Calculated properties

CrPSe4 (space group P-1, #2) | DFT (LDA) | maximum local spin moment 3.125 μ_B
FeSi2 (space group P4/mmm, #123), substitutional Ag impurity at the Si site (Ag(Si)), 1 in 16 | r²SCAN+SOC | density of states within about 0.4 eV of the Fermi energy 0.270 states/eV per atom
Zr2MoSi2 (space group P4/mbm, #127), neutral Si monovacancy (V(Si)), 30-atom cell | MS-PBEl | density of states within about 0.4 eV of the Fermi energy 0.463 states/eV per atom
C49 HfGe2(100) surface, 5.7 Å film | DFT-r2SCAN (remark: doubtful: the cell's symmetry or starting geometry may have kept it from a lower structure) | γ_surf 1.79 J/m2